With PBE, we obtain for GaBN₂ in I4̄2d, no. 122 a G-modulus of 182 GPa and a Young's modulus of 440 GPa.
With r²SCAN+rVV10, we obtain for Zn₂I₃Br in C2, no. 5 a G-modulus of 9 GPa and a Young's modulus of 21 GPa.
With r²SCAN, we obtain for LuAuS2 in P21/c a G-modulus of 16 GPa and a Young's modulus of 45 GPa.
Calculations on NaCu₄As₂ in R3̄m, no. 166 with r²SCAN yield a G-modulus of 22 GPa and a Young's modulus of 59 GPa.
With PBE, we obtain for Li2(BF4)F in P-42m a G-modulus of 6.7 GPa and a Young's modulus of 18 GPa.
With r²SCAN+rVV10, we obtain for Tl₂AlF₅ in P4/mmm, no. 123 a G-modulus of 17 GPa and a Young's modulus of 45 GPa.
Calculations on antiperovskite MgCo₃C with r²SCAN yield a G-modulus of 107 GPa and a Young's modulus of 269 GPa.
With r²SCAN, we obtain for TiMoB₃ in Cmcm, no. 63 a G-modulus of 237.7 GPa and a Young's modulus of 561 GPa.
Calculations on Bi₃O₄Br in P4/mmm, no. 123 with r²SCAN+rVV10 yield a G-modulus of 39 GPa and a Young's modulus of 99 GPa.
With PBE, we obtain for Ta₃AlC₂ MAX phase a G-modulus of 159 GPa and a Young's modulus of 387 GPa.
With r²SCAN, we obtain for Ca2BiO2(AsO4) in Cmc21 a G-modulus of 32 GPa and a Young's modulus of 84 GPa.
With r²SCAN, we obtain for W2NiBe2Si in C2/m a G-modulus of 183 GPa and a Young's modulus of 445 GPa.
With r²SCAN, we obtain for double perovskite lanthanum zinc titanate a G-modulus of 73 GPa and a Young's modulus of 190 GPa.
Calculations on Y₂Cu₂O₅ in Pna2₁, no. 33 with r²SCAN yield a G-modulus of 53 GPa and a Young's modulus of 140 GPa.
With r²SCAN, we obtain for Rb₂WBr₆Cl in I4₁/amd, no. 141 a G-modulus of 3 GPa and a Young's modulus of 8 GPa.
Calculations on ZrVP in Pnma with PBE yield a G-modulus of 108 GPa and a Young's modulus of 269 GPa.
Calculations on GdScVB6 in Pmma with PBE yield a G-modulus of 191 GPa and a Young's modulus of 434 GPa.
Calculations on Ni₂FeAl in I4/mmm, no. 139 with r²SCAN yield a G-modulus of 44 GPa and a Young's modulus of 121 GPa.
Calculations on H2TeO4 in P21/c with r²SCAN+rVV10 yield a G-modulus of 51 GPa and a Young's modulus of 120 GPa.
Calculations on Zr₃Nb₆Ga in P4mm, no. 99 with PBE yield a G-modulus of 14 GPa and a Young's modulus of 40 GPa.
With r²SCAN, we obtain for Hf₃Ta₂N₄ in R3̄m, no. 166 (no spin) a G-modulus of 104 GPa and a Young's modulus of 278 GPa.
Calculations on Cs₂NaTlF₆ in Fm3̄m, no. 225 with r²SCAN yield a G-modulus of 21 GPa and a Young's modulus of 53 GPa.
With r²SCAN+rVV10, we obtain for NaPd2AlO6 in Cm a G-modulus of 36 GPa and a Young's modulus of 92 GPa.
Calculations on BaLaTi₂O₆ in P4/mmm, no. 123 with r²SCAN yield a G-modulus of 106 GPa and a Young's modulus of 268 GPa.
Calculations on Heusler GdAu₂Cd with r²SCAN yield a G-modulus of 16 GPa and a Young's modulus of 47 GPa.
With r²SCAN, we obtain for RbCu₄Se₃ in P4/mmm, no. 123 a G-modulus of 17 GPa and a Young's modulus of 45 GPa.
With r²SCAN, we obtain for Y₂Au₂In in P4/mbm, no. 127 a G-modulus of 35 GPa and a Young's modulus of 92 GPa.
Calculations on TiVNiAl₇ in I4/mmm, no. 139 (no spin) with r²SCAN yield a G-modulus of 97 GPa and a Young's modulus of 233 GPa.
Calculations on CsCdAuS₂ in Cmme, no. 67 with r²SCAN+rVV10 yield a G-modulus of 11 GPa and a Young's modulus of 28 GPa.
With PBE, we obtain for NdMg3 in R-3m (no spin) a G-modulus of 13 GPa and a Young's modulus of 34 GPa.
With r²SCAN, we obtain for TlPdF6 in P42/m a G-modulus of 29 GPa and a Young's modulus of 78 GPa.
Calculations on CsLaTe₂ in R3̄m, no. 166 with r²SCAN+rVV10 yield a G-modulus of 15 GPa and a Young's modulus of 39 GPa.